Simulation summary

r2SCAN and r2SCAN+rVV10 predicts that C4H4AgF4N2NbO (Cmce) has a static dielectric constant of 7.